DFT results

Experimentally, undoped GaAs (cubic, F-43m) has a band gap of 1.42 eV (direct). Calculations on the P_As defect in GaAs [P3m1, no. 156] (site fraction 1/18) with r2SCAN yield a calculated widest band gap in the vicinity of the Fermi level of 1.032 eV and a calculated highest occupied to lowest unoccupied eigenvalue gap of 1.032 eV.
When CdTe (F-43m) is measured, the band gap is 1.5 eV (zinc blende). Calculations on cubic CdTe with PW91 yield a calculated widest band gap in the vicinity of the Fermi level of 0.752 eV and a calculated highest occupied to lowest unoccupied eigenvalue gap of 0.752 eV.